DFT results

Within DFT (r2SCAN), CaScIn2 in P4/mmm is found to have an electrons per atom (filled shells, Sc 3d) of 1.9, a band centre from the Fermi level (filled shells, Sc 3d) of -1.62 eV, an electrons per atom (filled shells, In 5s) of 1.4, a band centre from the Fermi level (filled shells, In 5s) of -5.66 eV, an electrons per atom (filled shells, In 5p) of 2.6 and a band centre from the Fermi level (filled shells, In 5p) of -2.16 eV. Ba1 O6 Ti1 U1 in P21/c was studied in DFT (r2SCAN), where its electrons per atom (filled shells, Ba 5p) equals 5.9, its band centre from the valence band top (filled shells, Ba 5p) equals -10.50 eV, its electrons per atom (filled shells, U 6d) equals 1.7, its band centre from the valence band top (filled shells, U 6d) equals -3.46 eV, its electrons per atom (filled shells, U 5f) equals 2.5 and its band centre from the valence band top (filled shells, U 5f) equals -1.93 eV.